MS-B86bl predicts that Ru2AlSi (P4/mmm, no. 123) has a density of states within about 0.2 eV of the Fermi energy of 0.424 states/eV per atom and a Fermi-surface average of vF of 5.681 10⁵ m/s. PBEsol gives the (100) ZrCoGe surface (P4/nmm, no. 129) (5.7 Å thick layer) a density of states within about 0.2 eV of the Fermi energy of 0.884 states/eV per atom. r2SCAN gives the (101) surface of WRh (P4/mmm) (8.9 Å film) a density of states within about 0.2 eV of the Fermi energy of 0.897 states/eV per atom. PBEsol predicts that the (10-10) surface of CoAg (P-3m1) (9.3 Å film) has a density of states within about 0.2 eV of the Fermi energy of 0.810 states/eV per atom, a spin polarization near the Fermi level of -59.99 % and a max. atomic spin moment ms of 1.758 μB. PBEsol gives TiNi2Al (Fm-3m, no. 225) a density of states within about 0.2 eV of the Fermi energy of 0.856 states/eV per atom and a Fermi-surface average of vF of 3.063 10⁵ m/s. r2SCAN predicts that a (110) film of IrCo2Al (approx. thickness 7 Å, Ga instead of the outermost Al) has a density of states within about 0.2 eV of the Fermi energy of 0.717 states/eV per atom, a spin polarization near the Fermi level of -39.89 % and a max. atomic spin moment ms of 1.914 μB. PBEsol gives the (001) PuPt surface (Cmcm, no. 63) (12.7 Å thick layer) a density of states within about 0.2 eV of the Fermi energy of 4.081 states/eV per atom, a spin polarization near the Fermi level of 88.19 % and a max. atomic spin moment ms of 5.023 μB. LDA gives the (0001) PtAu2 surface (P-3m1, no. 164) (14.1 Å thick layer) a density of states within about 0.2 eV of the Fermi energy of 0.441 states/eV per atom. r2SCAN gives PrNiGe2 (Cmcm) (remark: doubtful) a density of states within about 0.2 eV of the Fermi energy of 0.708 states/eV per atom. PBEsol predicts that the (101) Mg5Pt3 surface (I4/mcm, no. 140) (7.0 Å thick layer) (remark: doubtful) has a density of states within about 0.2 eV of the Fermi energy of 0.375 states/eV per atom. HSE12s predicts that the (001) rock-salt InSe surface (Fm-3m, no. 225) (17.4 Å thick layer) has a density of states within about 0.2 eV of the Fermi energy of 0.376 states/eV per atom. r²SCAN+rVV10 gives the (10-10) surface of Mn3Cu4Ge2 (P-62m) (12.0 Å film) a density of states within about 0.2 eV of the Fermi energy of 0.377 states/eV per atom, a spin polarization near the Fermi level of -12.78 % and a max. atomic spin moment ms of 4.054 μB. LDA predicts that Ni2AuCu (I-4m2, no. 119) has a density of states within about 0.2 eV of the Fermi energy of 1.371 states/eV per atom, a Fermi-surface average of vF of 1.957 10⁵ m/s, a spin polarization near the Fermi level of -50.97 % and a max. atomic spin moment ms of 0.276 μB. PBEsol+SOC predicts that HfCrN (P4/nmm, no. 129) has a density of states within about 0.2 eV of the Fermi energy of 0.532 states/eV per atom. r2SCAN predicts that the (110) surface of Ag6ZnSn2 (Immm) (8.5 Å film) (remark: doubtful) has a density of states within about 0.2 eV of the Fermi energy of 0.328 states/eV per atom. MS0 gives the (11-20) Zr2C surface (R-3m, no. 166) (6.6 Å thick layer) a density of states within about 0.2 eV of the Fermi energy of 0.893 states/eV per atom. SCAN+rVV10 predicts that Au3Sb2 (P-3m1, no. 164) has a density of states within about 0.2 eV of the Fermi energy of 0.399 states/eV per atom. vdW-DF2 predicts that the (110) NbV4W5 surface (P4/mmm, no. 123) (4.4 Å thick layer) has a density of states within about 0.2 eV of the Fermi energy of 1.450 states/eV per atom. HSE06 predicts that TiNb5 (Cmmm, no. 65) has a density of states within about 0.2 eV of the Fermi energy of 1.168 states/eV per atom. SG4 predicts that Sc3NiAl5 (P-62m, no. 189) has a density of states within about 0.2 eV of the Fermi energy of 0.361 states/eV per atom. r2SCAN predicts that a (11-20) film of BaYZn2Ge2 (approximately 8 Å thick, indexed in the ordered unit cell, with Cd on the outermost Zn sites) has a density of states within about 0.2 eV of the Fermi energy of 0.595 states/eV per atom. r²SCAN+SOC predicts that the (001) IrPdSi2 surface (P2_1/m, no. 11) (12.1 Å thick layer) has a density of states within about 0.2 eV of the Fermi energy of 0.297 states/eV per atom. LDA gives Zr2TiAl (Fm-3m, no. 225) a density of states within about 0.2 eV of the Fermi energy of 1.481 states/eV per atom, a Fermi-surface average of vF of 1.871 10⁵ m/s, a spin polarization near the Fermi level of 13.57 % and a max. atomic spin moment ms of 0.639 μB. r²SCAN+D3(BJ)-ATM gives the (001) LaIrGe surface (P2_13, no. 198) (6.5 Å thick layer) a density of states within about 0.2 eV of the Fermi energy of 0.676 states/eV per atom. r2SCAN predicts that WIrRh (P2_1/m, no. 11) has a density of states within about 0.2 eV of the Fermi energy of 0.638 states/eV per atom. r2SCAN gives the (110) HfTaW2Si2 surface (Fmm2, no. 42) (4.4 Å thick layer) a density of states within about 0.2 eV of the Fermi energy of 0.660 states/eV per atom. PBEsol gives the (100) Ti2Nb5Mo surface (I4/mmm, no. 139) (4.6 Å thick layer) a density of states within about 0.2 eV of the Fermi energy of 1.365 states/eV per atom. r²SCAN+rVV10 gives the (10-10) CoNi2Zn surface (R-3m, no. 166) (5.8 Å thick layer) a density of states within about 0.2 eV of the Fermi energy of 0.930 states/eV per atom, a spin polarization near the Fermi level of -61.39 % and a max. atomic spin moment ms of 2.091 μB. MGGAC gives Pd3Ag2Sn (Cmmm, no. 65) a density of states within about 0.2 eV of the Fermi energy of 0.252 states/eV per atom. PBEsol predicts that the (11-20) CoNiCu2 surface (R3m, no. 160) (7.4 Å thick layer) has a density of states within about 0.2 eV of the Fermi energy of 0.961 states/eV per atom, a spin polarization near the Fermi level of -61.15 % and a max. atomic spin moment ms of 1.873 μB. r²SCAN+SOC gives the (100) ZrNi2Al5 surface (I4/mmm, no. 139) (8.0 Å thick layer) a density of states within about 0.2 eV of the Fermi energy of 0.463 states/eV per atom. LDA predicts that the (110) NiCu2Zn3 surface (P4/mmm, no. 123) (5.6 Å thick layer) (remark: doubtful) has a density of states within about 0.2 eV of the Fermi energy of 0.390 states/eV per atom.